Computed values

crystal  space group  system  method  remark  result
ordered CoGa0.5Al0.5  -  film with its surfaces parallel to the (110) planes, around 8 Å in thickness  GGA-PBEsol  -  lattice constant a 4.010 Å; lattice constant b 5.643 Å; mean distance to the closest neighbouring atom 2.421 Å; distance between the outermost atomic planes 6.496 Å
Na2MnCl4  Pbam  -  HSE  -  net spin moment 0.71 μ_B/atom
L12 MnNi3  Pm-3m  (111) surface, 4.1 Å film  RPBE  -  N(E) within ~0.2 eV of EF 1.112 states/eV per atom; spin polarisation in the vicinity of the Fermi level -63.27 %; maximum local spin moment 3.596 μB
Hg5S4Te  I-4m2  -  rSCAN  doubtful: it includes the strain energy of another functional's geometry  enthalpy of formation -0.19 eV per atom
orthorhombic Al6Cu3IrRu4  Amm2, No. 38  substitutional Sn impurity at the Al site (Sn_Al) (site 2 of 6), 16.7% Sn doping  GGA-PBEsol  -  N(E) within ~0.4 eV of EF 0.534 states/eV per atom
NiCuAl3  P3m1  -  MACE-MPA-0 (machine-learned potential)  -  lowest Γ-point phonon frequency excluding acoustic modes (imaginary reported as negative) 154.6 cm⁻¹
AlPt2Mg  -  film with its surfaces parallel to the (001) planes, around 10 Å in thickness, indices relative to the ordered structure's axes, outermost Mg exchanged for Cd  optB88-vdW  -  workfunction 4.37 eV
trigonal ordered W0.25Mo0.75Se0.5Te1.5  P3m1, No. 156  neutral Te monovacancy (V_Te) (site 3 of 6), supercell of 36 atoms  r²SCAN+rVV10  -  computed occupied-unoccupied gap 0.030 eV
monoclinic zinc metastannate (ZnSnO3)  C2/m, No. 12  -  GGA-PBE  -  volume per atom 12.8 Å³/atom
In5P4As  I-4m2  (100) surface, 4.2 Å film  r²SCAN  -  IP 5.50 eV
cubic Pb3SnTe4  Pm-3m, No. 221  -  GGA-PBE  -  computed occupied-unoccupied gap 0.000 eV
Sb6STe8  P-1  neutral Sb vacancy (next to 6 Te), 30-atom cell, from the pure elements  PBE+D3(BJ)  doubtful  formation energy 1.45 eV
InAl2N3  Cm  neutral Al vacancy (site 2 of 4), 36-atom cell, from the pure elements  GGA-PBEsol  doubtful: it includes the strain energy of another functional's geometry  formation energy 9.25 eV
cubic GaCs3Cl6  Fm-3m, No. 225  -  PET-OMat-S (machine-learned potential)  -  volume per atom 36.3 Å³/atom
GeSiO4  I41md  (110) surface, 6.5 Å film  LDA  doubtful: it includes the strain energy of another functional's geometry  surface energy per unit area 1.42 J/m2
orthorhombic SnCuMg6  Amm2, No. 38  substitutional In impurity at the Mg site (In_Mg) (site 1 of 4), 4.17% In doping  GGA-PBE  -  lattice constant a 5.056 Å; lattice constant b 6.205 Å; c 10.89 Å; doped-site bond distance d_avg, averaged over the 12 nearest neighbours 3.181 Å; per-atom volume change ΔV/V0 0.197 %
Pd4Sb4Te3Se  R3  -  r²SCAN  -  N(E) within ~0.4 eV of EF 0.413 states/eV per atom; excess enthalpy over a mechanical mixture of P213 PdSbSe and P213 PdSbTe 8.656 meV atom⁻¹
orthorhombic Ni3CoSi8  Cmmm, No. 65  substitutional Mn impurity at the Ni site (Mn_Ni) (site 1 of 2), substituted fraction x = 1/6  GGA-PBE  doubtful: it includes the strain energy of another functional's geometry  substitution energy E_sub 0.42 eV
orthorhombic Al2Mg3S6  Pnnm, No. 58  -  PBE+D3(BJ)  -  mh* (harmonic average over directions) 0.999 m_e
CrAsBr  R3m  Si substituting for As (site 2 of 2), 25% Si  optB88-vdW+U  -  net spin magnetisation per cell 11.09 μB; maximum local spin moment 3.263 μB
monoclinic ordered YSc1.5In0.5N3  Pm, No. 6  neutral Y monovacancy (V_Y) (site 1 of 2), supercell of 36 atoms  LDA  doubtful: the moment doesn't fit the electron count, so bands are partly filled on this k-mesh  net spin magnetisation per cell 0.624 μB; maximum local spin moment 0.097 μB
cubic lanthanum oxyfluoride (LaOF)  F-43m, No. 216  (110) face, film 10.2 angstroms in thickness  GGA-PBE  -  computed lowest direct bandgap 3.825 eV
hexagonal CrMo3N4  P-6m2, No. 187  substitutional Cu impurity at the Cr site (Cu_Cr), substituted fraction x = 1/4  GGA-PBE  -  N(E) within ~0.4 eV of EF 0.484 states/eV per atom
tetragonal VTaC2 (110)  P4/mmm, No. 123  film 10.8 angstroms in thickness  GGA-PBEsol  -  mean distance to the closest neighbouring atom 2.089 Å; vertical distance between the film's topmost and bottommost nuclei 8.755 Å; shortest interatomic contact 1.966 Å